[rigid-ion Morse (force field)] Mg3ZnO4 (Cmmm): total energy with respect to the C2/m configuration with 42% unlike-atom pairs = 0.262 meV per atom
[r²SCAN] Ta4GeC3 (P-43m), +1.5% uniaxial strain along [001]: lowest zone-centre optic mode frequency (negative when imaginary) = 97.48 1/cm
[revPBE] V₂O₅ (vanadium pentoxide), free-standing 2D crystal, biaxially strained in plane by -0.75%: computed band gap Eg = 1.7 eV
[DFT-LDA] ordered TiS₁.₅Se₀.₅ (P3m1): near-Fermi-level density of states (DOS, window half-width ≈ 0.2 eV) = 0.242 states/eV per atom
[r²SCAN] ordered Ge₀.₅Sn₀.₅S₀.₅Te₀.₅ (P4/mmm), under 2 GPa: volume = 25 Å³ per atom
[LAK] Ag₂NiSn (F4̄3m), uniaxial [001] strain of -1.5%, laterally clamped: computed band gap Eg = 0.0 eV
[PBE+D3(BJ)] pyrite-type copper disulfide, starting from the Pa-3 structure: lattice parameter along the a axis = 5.729 Å, crystal density = 4.510 g/cm^3, mean nearest-neighbour distance = 2.158 Å, minimum pair distance r_min around Cu sites = 2.425 Å [experiment: a = 5.79 Å (pyrite), density = 4.24 g/cm³ (pyrite type)]
[GGA-PBE] La2LuScO6 (Cm): heat of formation = -3.5 eV atom⁻¹